Calculated properties

| Formula | System | Method | Remark | Reaction enthalpy at 298 K [eV] |
|---|---|---|---|---|
| reaction MoO2I2(g) + 2 N2H4(g) → Mo(s) + 2 H2(g) + 2 N2(g) + 2 H2O(g) + 2 I(g) | - | ωB97M-V with measured sublimation enthalpies | this method missed its lab check | -0.67 |
| the reaction Ru(CH2CHCHCH2)(PhEt)(g) + 16 CH3CH2OH(g) → Ru(s) + 16 CH3CHO(g) + 12 CH4(g) | PhEt: ethylbenzene | ωB97M-V with measured sublimation enthalpies | this method missed its lab check | -0.29 |